non-crystalline Ga-Zn oxide of metal composition Ga:Zn = 1:2, O atom (bonded to 1 Ga and 2 Zn at 1.82 to 1.93 Å), quenched sample no. 2, free of defects; r²SCAN (remark: such values missed their lab check; a learned potential made the glass; the sign means little, as η is near 1); quadrupole coupling C_Q of ¹⁷O: 4.44 MHz; field-gradient asymmetry η: 0.97
non-crystalline Si3N4 with 4.3 surface NH2 and 4.3 surface NH per square nanometer, reaction [C5H7O2]* + HfCl4 → Cl* + [C5H7O2]HfCl3 at a full inhibitor layer of acetylacetone (enol) (bound by Hacac + NH2* → C5H7O2* + NH3; 3.4 per nm²), less one molecule per cell,, cell footprint 1.16 nm², gas pressure set to 10 Pa; transition-state theory on r2SCAN+rVV10 (remark: not checked against measurements; an unconfirmed saddle; its edge-sharing tetrahedra may be unusually reactive; one patch of a glass that a learned potential made; the slab has a lower form; with estimated vibrations); log10 of the prefactor of the reaction from the adsorbed state in s⁻¹ (250 °C): 13.1; log10 of the rate constant of the reaction from the adsorbed state in s⁻¹ (250 °C): -7.6
(110) MgF2 surface, ligand transfer F* + Al(CH3)3 → CH3* + AlF(CH3)2, which hands CH3 to a top Mg atom (originally bonded to 5 F), A = 1.58 nm² per surface cell; r2SCAN+rVV10; length of the new C-Mg bond in the product: 2.26 Å
Lu-substituted wurtzite Al0.83Sc0.17N (2.08% cation-site substitution), zero stress, one Al39Sc8LuN48 special quasirandom structure (SQS); LDA; static permittivity perpendicular to c (at fixed strain): 9.06; static permittivity along c (at fixed strain): 11.47
InAl7N8 in Cm, H(N), ordered alloy, Wyckoff position 4b coordinated by 3 Al and 1 In atoms at 1.92 Å on average, using elemental reservoirs; r2SCAN with HSE06 band edges (remark: not checked against measurements); formation energy with Fermi level in mid gap: 3.84 eV; most stable charge with Fermi level in mid gap: 2 e
α-quartz SiO2 in P3221, Ir on Si's site, net spin 2 μB at charge -1 and 1 μB at charge -2; DD-r2SCAN (remark: such barriers missed their lab check, and real ones can be far lower); Marcus capture barrier (electron capture at charge -1): 0.27 eV
amorphous Al2O3 surface with an OH density of 7.2 nm⁻², reaction SiMe3(NMe2) → SiMe3* + NMe2* (SiMe3(NMe2) = (dimethylamino)trimethylsilane), cell footprint 1.11 nm², gas pressure set to 10 Pa; transition-state theory on r2SCAN+rVV10 (remark: this method missed its lab check on sticking probabilities; one patch of a glass that a learned potential made; the slab has a lower form; with estimated vibrations); log10 of the prefactor of the reaction from the adsorbed state in s⁻¹ (250 °C): 13.1; log10 of the rate constant of the reaction from the adsorbed state in s⁻¹ (250 °C): -0.4
Ti_S point defect in suspended monolayer 1T-SnS2; HSE06 (remark: a further charge may be stable); most stable charge with Fermi level in mid gap: 1 e; highest stable charge: 2 e; lowest stable charge: -1 e
reaction Al(N(CH3)2)(EtCp)* → Al(N(CH3)2)* + (EtCp)* on Al/Ni-terminated NiAl(110); r2SCAN+rVV10//rev-vdW-DF2 (remark: this method puts whole depositions too far uphill); reaction energy (each species adsorbed separately): 0.54 eV
2H-MoSe2, Cu(i); DD-RSH-CAM (remark: a lower state may be missing; a less sure level; may be too deep; less sure for a partly filled d or f shell; this method missed its lab check); transition level above valence band (+1/0): 1.12 eV; transition level below conduction band (+1/0): 0.26 eV
the gas-phase dissociation Fe(acac)⁻ → Fe⁻ + acac, acac: acetylacetonato; ωB97M-V//ωB97X-D3(BJ) (remark: not checked against measurements); dissociation energy at 0 K: 3.76 eV
CoSi2 in Fm-3m, CaF2-type, uniaxial tensile stress along [100] superimposed on a fixed hydrostatic pressure of 4 GPa, other stresses relaxed, stress and strain measured from the pressurized state; r²SCAN (remark: run without spin, though a magnetic state lies lower at the highest stress; past the first instability in r2SCAN); transverse strain (along [010], at 15% tensile strain): -4.9 %; transverse strain (along [010], at 17.5% tensile strain): -5.6 %; transverse strain (along [010], at 20% tensile strain): -6.2 %; transverse strain (along [010], at 22.5% tensile strain): -6.7 %; transverse strain (along [010], at 25% tensile strain): -7.1 %; transverse strain (along [010], at 27.5% tensile strain): -7.5 %
O interstitial in a metal–insulator–metal stack of amorphous Al2O3 with Pt(111) electrodes, interface 2, 1.5 Å from the electrode's surface plane, 9.9×10¹³ /cm²; PBEsol (remark: one site in one model; includes a wider rearrangement of the stack; only its sign was checked against measurements); shift of the electron barrier (positive if the effective work function rises): 0.02 eV
diamond cubic Si, V(Si)–V(Si) complex, charge +1, spin 1/2, about C2h symmetry, nucleus: Si with 4 Si at 2.35 to 2.38 Å, 3.81 Å from the atom with the most spin, mean of 4 alike; r2SCAN on HSE06 geometries (remark: the ground state is unsure; not the lowest state that a search found; the isotropic part lacks core polarization); isotropic ²⁹Si hyperfine coupling a: -16.9 MHz; axial ²⁹Si hyperfine coupling b (A∥ = a + 2b): -1.78 MHz
interstitial H near the interface of SiO2 on the polar faces of 4H-SiC, 1.0 Å into the 4H-SiC from interface 1, the Si face, (0001), of 4H-SiC against SiO2, bonded to 1 C + 1 Si at charge +1, bonded to 3 Si at charge -1, Fermi level at the VBM of 4H-SiC, against H2 molecules; r²SCAN (remark: one site in one model; not checked against measurements); formation energy (charge +1): 0.73 eV; formation energy (charge 0): 2.77 eV
gas-phase dissociation ZrCpCl3⁺ → ZrCl3 + Cp⁺; ωB97M-V//ωB97X-D3(BJ) (remark: not checked against measurements); dissociation energy at 0 K: 3.23 eV
the aqueous cleavage of the Si-N bond of Si(OH)3-N(SiH3)2 (a cluster model of silicon nitride) by water (helped by H2PO4⁻), 3 further explicit waters, etchant at 1 mol/L, associative path; ωB97M-V/C-PCM//B3LYP-D4 (remark: this method missed its lab check); Gibbs energy of the reactant complex relative to the separated reactants (25 °C): -3.6 kJ/mol; Gibbs energy of the first transition state relative to the separated reactants (Si-O forms, 25 °C): 81.7 kJ/mol; Gibbs energy of the intermediate relative to the separated reactants (adduct, 25 °C): 75.8 kJ/mol; Gibbs energy of the product complex relative to the separated reactants (25 °C): -23.6 kJ/mol
amorphous InGaZnO4 of low density (4.75 g/cm³), In atom (bonded to 5 O at 2.03 to 2.30 Å), defect-free, quenched sample 8; r2SCAN with semicore states (remark: such values missed their lab check, which had only other elements; a learned potential made the glass); quadrupole coupling C_Q of ¹¹⁵In: -191 MHz
rock-salt MgO supercell with 2 of its 16 Mg atoms replaced by Ba, one quasi-random cell, stress-free, space group Fmm2, pseudocubic axes a ≤ b ≤ c, single domain at 0 K and fixed strain; LDA (remark: not checked against measurements; the rock-salt cell is partly reconstructed; r2SCAN+rVV10 misses the rise in permittivity seen in real (Be,Mg)O films); permittivity between fields of ±1 MV/cm (along c): 12.6; polarization induced by 1 MV/cm (along c, in the stiffer sense): 1.01 μC/cm²; energy density stored at 1 MV/cm (along c, in the stiffer sense): 0.51 J/cm³; polarization induced by 1 MV/cm (along c, in the softer sense): 1.04 μC/cm²; energy density stored at 1 MV/cm (along c, in the softer sense): 0.52 J/cm³
gas-phase dissociation InH2(OMe) → InH(OMe) + H; CCSD(T)//ωB97X-D3(BJ) (remark: not checked against measurements); bond dissociation energy at 0 K: 2.96 eV
the reaction TiBr4* + AlH2* → AlH2Br* + TiBr3* on Al-terminated Al3Ti(110); r2SCAN+rVV10//rev-vdW-DF2 (remark: the same calculation in rev-vdW-DF2 missed its lab check; may include the slab's own magnetism; the program warned about an electronic state); activation barrier from the separately adsorbed reactants: 0.18 eV
Si2H6 adsorption complex on Si0.5Ge0.5(100)-(2x1) at an hydrogen coverage of one atom per dimer atom, undissociated, 0.82 molecules/nm²; r2SCAN+rVV10 (remark: one random arrangement of the alloy); shortest nonbonded distance from adsorbate Si to surface H: 2.80 Å; largest change in Si-Si bond length on adsorption: 0.015 Å; largest change in Si-H bond length on adsorption: 0.004 Å
the reaction CHNH2* → NH2* + CH* on Al-terminated RuAl(100); optB88-vdW//rev-vdW-DF2 (remark: the same calculation in rev-vdW-DF2 missed its lab check); activation barrier from the adsorbed reactant: 0.60 eV
elementary step CH3CH* + * → CH3C* + H* on Cu(111); harmonic transition-state theory on rev-vdW-DF2 (remark: this method missed its lab check on barriers); log10 of the forward rate constant in s⁻¹ (200 °C): 6.0; log10 of the forward rate constant in s⁻¹ (300 °C): 7.2; log10 of the forward rate constant in s⁻¹ (400 °C): 8.1; log10 of the backward rate constant in s⁻¹ (300 °C, per site at unit coverages): 7.9
amorphous indium gallium zinc oxide with an atomic ratio of In:Ga:Zn = 4:2:3, O atom (bonded to 1 In, 1 Ga and 2 Zn; 3.20 Å from the defect) at an O vacancy (charge 0; the missing O was bonded to 1 In, 1 Ga and 1 Zn; nearest metals Ga at 1.5 Å, In at 1.7 Å, Zn at 2.3 Å, In at 3.2 Å and Zn at 3.4 Å); HSE06 on r2SCAN geometries (remark: such values missed their lab check; a learned potential made the glass); quadrupole coupling C_Q of ¹⁷O: 2.40 MHz
transition state of the gas-phase silylation Cu(Me-amd) + SiH4 → Cu(SiH3) + HMe-amd, singlet path; HMe-amd: N,N'-dimethylacetamidine, Me-amd: N,N'-dimethylacetamidinate; ωB97X-D3(BJ); magnitude of the imaginary frequency: 1118 cm-1; Cu-H distance (additional bond between the two reactants): 1.64 Å; Cu-H Mayer bond order (additional bond between the two reactants): 0.38; total Hirshfeld charge on the first reactant's atoms: 0.12 e
B/P co-doped amorphous silica (3 B and 2 P per 14 Si, Si28B6P4O75 supercell), one triplet O2 molecule; r2SCAN on r2SCAN+rVV10 geometries (remark: not checked against measurements; the glass is a bond-switching model; the search can miss sites where the gas takes an electron or reacts); barrier to permeation (highest point of the easiest path through the glass, relative to the free gas, median over 5 cells): 0.71 eV; barrier to diffusion (highest point of the easiest path through the glass, relative to the lowest site, median over 5 cells): 0.74 eV
monoclinic HfO2 in P21/c, Co(i), charge 0, spin 1/2, about C1 symmetry, nucleus: Hf with 7 O at 2.06 to 2.28 Å and 1 Co at 2.71 Å, 2.71 Å from the atom with the most spin; DD-PBE0 on HSE06 geometries (remark: hardly checked against measurements for such a metal; the orbital term is left out, and may be large; the isotropic part lacks core polarization); isotropic ¹⁷⁷Hf hyperfine coupling a: -5.18 MHz; axial ¹⁷⁷Hf hyperfine coupling b (A∥ = a + 2b): -4.19 MHz
the reaction SiH* → H* + Si* on Mo(110) precovered with 10.7 O per nm², 1.12 nm² cell; harmonic transition-state theory on RPBE//rev-vdW-DF2 (remark: the layer rearranges into a lower form than its reference; the layer has a lower arrangement that the search missed; the barrier may be far too high, as the path may not begin at the reactant's lowest pose; the layer rearranges into a higher form than its reference, and a lower one may exist; the saddle is mainly another motion than the bond's breaking); log10 of the backward rate constant in s⁻¹ (300 °C, per site at unit coverages): 10.0
bixbyite In2O3 in Ia-3, Fe(In), most stable configuration of each charge state; DD-r2SCAN (remark: the supercell may bias an open shell's anisotropy; not checked against measurements); lowest principal value of the elastic dipole (positive if it expands the crystal) (charge 0): -8.2 eV; middle principal value of the elastic dipole (positive if it expands the crystal) (charge 0): -7.8 eV; highest principal value of the elastic dipole (positive if it expands the crystal) (charge 0): -6.9 eV
GaAl7N8 in Cm, Zn(i), ordered alloy, under the most favorable growth conditions for the defect, Δμ_Zn = 0 eV relative to the elemental phase; r2SCAN with HSE06 band edges (remark: a lower state may be missing; not checked against measurements); formation energy with Fermi level at valence band top (charge +2): 0.54 eV; formation energy with Fermi level at valence band top (charge +1): 4.56 eV; formation energy with Fermi level at valence band top (charge 0): 8.12 eV; formation energy with Fermi level at valence band top (charge -1): 13.58 eV; formation energy with Fermi level at valence band top (charge -2): 18.43 eV; formation energy with Fermi level in mid gap: 5.77 eV
wurtzite GaN with Li on 12.5% of the cation sites and Nb on 12.5% of the cation sites, stress-free, one quasi-random Ga36Li6Nb6N48 cell; HSE06 (remark: not checked against measurements; functionals disagree widely); electromechanical coupling kt²: 0.6 %